Computed values

- MgZn3Ge2Si2O12 in P1: DFT (PBEsol) (remark: doubtful) hole eff. mass (directional harmonic avg.) 3.100 m_0
- Lu₅SbTeO₁₂ in P1: SOGGA11 hole eff. mass (directional harmonic avg.) 2.641 m_0
- InAlBP3 in Imm2: DFT-LDA hole eff. mass (directional harmonic avg.) 0.230 m_0
- ZnMg₄STe₃Se in P1: DFT (PBEsol) hole eff. mass (directional harmonic avg.) 0.473 m_0, median energy of optical transitions 5.077 eV, energy relative to the composition-weighted average of Mg₄ZnSSe₄ and Mg₄ZnSTe₄ in their P1 forms 8.589 meV atom⁻¹
- BrCl in Cmcm: rev-vdW-DF2 hole eff. mass (directional harmonic avg.) 1.674 m_0, Hill shear modulus 7.00 GPa, Young's modulus (Voigt–Reuss–Hill average) 17.60 GPa, Hill-averaged Poisson ratio 0.258
- NbNa₃Se₄ in I4̄3m: MS2 hole eff. mass (directional harmonic avg.) 0.704 m_0
- CdZnSnCaO₄ in Pm: r2SCAN meta-GGA hole eff. mass (directional harmonic avg.) 1.110 m_0
- SnGe₃Se₃Te in Cm: DFT (PBEsol) (remark: doubtful: the gap is so narrow that the bands may be inverted) hole eff. mass (directional harmonic avg.) 0.118 m_0
- GaAl₅P₄As₂ in Cm: r2SCAN meta-GGA hole eff. mass (directional harmonic avg.) 0.305 m_0
- AgK₄Cl₅ in I4: HLE16 (remark: doubtful) hole eff. mass (directional harmonic avg.) 3.747 m_0
- NiPt₂Ti₃Si₃ in P3m1: r2SCAN meta-GGA hole eff. mass (directional harmonic avg.) 2.003 m_0
- Bi3Sb5O14 in P1: DFT (PBEsol) (remark: doubtful) hole eff. mass (directional harmonic avg.) 7.133 m_0
- Zn₂HgMgS₄ in R3m: DFT-LDA hole eff. mass (directional harmonic avg.) 0.425 m_0
- Bi₂RaO₆ in C2/m: r2SCAN meta-GGA (remark: doubtful) hole eff. mass (directional harmonic avg.) 1.853 m_0
- lithium niobate-type magnesium titanate: r2SCAN meta-GGA hole eff. mass (directional harmonic avg.) 1.927 m_0, median energy of optical transitions 6.979 eV
- CdZn4SSe4 in I-4m2: r2SCAN meta-GGA hole eff. mass (directional harmonic avg.) 0.313 m_0
- Ti2Pt2InBi in I-42d: r2SCAN meta-GGA hole eff. mass (directional harmonic avg.) 0.707 m_0
- BiSrO₂Cl in P2₁/m: DFT (PBEsol) hole eff. mass (directional harmonic avg.) 1.564 m_0, Hill shear modulus 17.31 GPa, Young's modulus (Voigt–Reuss–Hill average) 45.47 GPa, Hill-averaged Poisson ratio 0.313, aggregate compressional wave velocity V_P 3.358 km s⁻¹
- NbVO5 in P21/m: DFT (PBEsol) hole eff. mass (directional harmonic avg.) 2.114 m_0, Hill shear modulus 47.28 GPa, Young's modulus (Voigt–Reuss–Hill average) 126.3 GPa, Hill-averaged Poisson ratio 0.335, aggregate compressional wave velocity V_P 6.825 km s⁻¹
- CaMnCl4 in P2/m: HSE06 hybrid DFT (remark: doubtful) hole eff. mass (directional harmonic avg.) 1.601 m_0
- Ga₃In₅Te₄Se₄ in Cm: r2SCAN+D3(BJ)-ATM hole eff. mass (directional harmonic avg.) 0.345 m_0
- MgAl2GeO6 in C2/c: DFT-LDA hole eff. mass (directional harmonic avg.) 1.501 m_0
- TiKO₆I in P312: DFT (PBEsol) (remark: doubtful) hole eff. mass (directional harmonic avg.) 5.221 m_0
- BeSrAsH in P3m1: DFT (PBEsol) hole eff. mass (directional harmonic avg.) 0.761 m_0, Hill shear modulus 52.35 GPa, Young's modulus (Voigt–Reuss–Hill average) 123.1 GPa, elastic tensor component C11 154.4 GPa, elastic tensor component C12 31.51 GPa